DFT results

Calculations on InAl₂As₃ (P3m1, No. 156) with RPBE yield a cell volume per atom of 26.0 Å³ per atom.

With DFT-LDA, we obtain for PtNi₃Si₄ (Pm, No. 6) (P = 5 GPa) a cell volume per atom of 12.1 Å³ per atom.